formula	space group	system	functional	remark	result
MgAu3Zn4	C2/m	-	r²SCAN	-	density of states within about 0.2 eV of the Fermi energy 0.218 states/eV per atom
Zr4AsSe2S3	C2/m	-	HSE06	doubtful: it includes the strain energy of another functional's geometry	ΔE_f -1.58 eV atom⁻¹
Sc₄V₃FeO₁₂ (scandium vanadium iron oxide)	P1̄	-	PBEsol	doubtful	ΔE_f -2.83 eV atom⁻¹
Cs₂VBr₆ (cesium vanadium bromide)	Fm3̄m	Pb dopant on a vanadium site, 1 out of 4	N12-SX	-	total spin magnetic moment of the cell 3 μ_B; maximum local spin moment 0.976 μ_B
Ru-Cu-Al compound RuCu₂Al₆	P3̄m1	(101̄1) face, 9.9 Å thick film	optB88-vdW	doubtful: it includes the strain energy of another functional's geometry	surface energy per unit area 1.53 J/m²
TaHf₃S₄Se₄	Cm	neutral Se-on-S antisite defect (site 2 of 4), 24-atom simulation cell	optB88-vdW	-	density of states within about 0.4 eV of the Fermi energy 0.273 states/eV per atom
ZrPdSn	Pnma	(010) surface, 4.5 Å film	HSE06	-	vacuum work function 4.46 eV
potassium hexafluoroosmate(V) (KOsF₆)	R3̄	(112̄0) face, 7.5 Å thick film	optPBE-vdW	-	total magnetic moment per atom 0.38 μ_B/atom
TiC₂O₆	P2₁/c	Bi dopant on a Ti site, 1 out of 4	HSE06	-	calculated width of the largest electronic gap close to E_F 1.798 eV; calculated energy of the lowest unoccupied state relative to the highest occupied state 1.059 eV; total spin magnetic moment of the cell 1 μ_B; maximum local spin moment 0.136 μ_B
Ti₅O (titanium oxide)	C2/c	neutral N interstitial, Ti-rich limit, 36-atom supercell	BEEF-vdW	doubtful: it includes the strain energy of another functional's geometry	formation energy -3.47 eV
Mn-Fe-Ni compound Mn₄FeNi₁₅	P4/mmm	-	r²SCAN	-	c13 153.4 GPa; c33 270.3 GPa; c44 147.6 GPa; maximum local spin moment 3.635 μ_B; Poisson's ratio (Hill) 0.277
Mn-Ir-Al compound MnIr₂Al₄	-	(0001)-oriented slab, slab thickness of about 13 Å, indexed in the ordered cell, Al atoms nearest the surface replaced with Ga	LDA	-	vacuum work function 4.73 eV
Nb2Cr	I4/mmm	neutral Nb vacancy, 27-atom cell	r²SCAN	-	density of states within about 0.4 eV of the Fermi energy 1.107 states/eV per atom
InZnAsTe	R3m	-	r²SCAN	-	volume 28.6 Å³ per atom
La-Au-Sn compound La₅AuSn₂	Pbam	Sb dopant on a Sn site, 1 out of 8	r2SCAN+SOC	-	density of states within about 0.4 eV of the Fermi energy 0.917 states/eV per atom
Rb₂AuCuTe₂ (rubidium gold copper telluride)	-	(100)-oriented slab, slab thickness of about 8 Å, indexed in the ordered cell, Rb atoms nearest the surface replaced with Cs	HISS	-	conduction band minimum below the vacuum level 1.61 eV
Mg₅SeS₃Te	Cm	-	r²SCAN	-	ΔE_f -1.44 eV atom⁻¹
CdGa4P4S	Cm	Ti substituting for Ga (site 2 of 4), 1 in 12	r²SCAN	-	energy of substitution 0.35 eV
MgH₄O₂At₂	C2/m	S dopant on an O site, 1 out of 8	MS-PBEl	doubtful: it includes the strain energy of another functional's geometry	energy of substitution 2.93 eV
Mg₂InCr₃S₈ (magnesium indium chromium sulfide)	R3̄m	Ni dopant on a Cr site, 1 out of 6	PBE0-1/3	not the ground state	calculated width of the largest electronic gap close to E_F 1.677 eV; calculated energy of the lowest unoccupied state relative to the highest occupied state 1.677 eV; total spin magnetic moment of the cell 16 μ_B; maximum local spin moment 3.014 μ_B
B11 TiAu	P4/nmm	Fe substituting for Ti, 1 in 16	r²SCAN	-	cell parameter a 3.324 Å; c 6.069 Å; mean distance between the dopant and its 14 nearest neighbours 2.964 Å; relative variation of the volume per atom -0.384 %
HgAg₄Ge₂S₇	Cc	-	PBEsol	-	ΔE_f -0.24 eV atom⁻¹
CoWP₂ (cobalt tungsten phosphide)	P6₃/mmc	Cu dopant on a Co site, 1 out of 8	LDA	doubtful: it includes the strain energy of another functional's geometry	energy of substitution 1.55 eV
Sr-Pd-Al compound SrPd₄Al₈	C2/m	Pt dopant on a Pd site, 1 out of 8	MACE-MPA-0 (machine-learned potential)	-	energy of substitution -0.44 eV
Mg3Zn3S2Te4	P1	Bi substituting for Mg (next to 2 S and 2 Te), 1 in 9	HSE06	-	calculated width of the largest electronic gap close to E_F 1.083 eV; calculated energy of the lowest unoccupied state relative to the highest occupied state 0.888 eV; total spin magnetic moment of the cell 1 μ_B; maximum local spin moment 0.311 μ_B
ZrSe₂Cl₂	C2/m	2D sheet, 2-layer	HSE06+D3	-	calculated E_g 2.24 eV
Ta-Mo compound TaMo	P4/nmm	(100) face, 6.4 Å thick film	r²SCAN	-	surface energy per unit area 3.52 J/m²
Pb2CdSeTe2	Imm2	(010) surface, 12.4 Å film	r²SCAN	-	ionisation energy 4.51 eV
BSi2As	I-42d	-	r²SCAN	doubtful: the gap is so narrow that the bands may be inverted	directionally averaged hole effective mass (harmonic mean) 0.254 m_e
Ta-Ru-Pt compound Ta₅Ru₆Pt	Immm	(001) face, 19.0 Å thick film	HSE06	doubtful: it includes the strain energy of another functional's geometry	surface energy per unit area 3.04 J/m²
WSTe	-	sheet	PBEsol	-	conduction band minimum below the vacuum level 3.71 eV
titanium trisulphide (TiS₃)	Cmcm	2D sheet, 3-layer	r2SCAN+D3(BJ)	-	electron band mass 0.63 m_e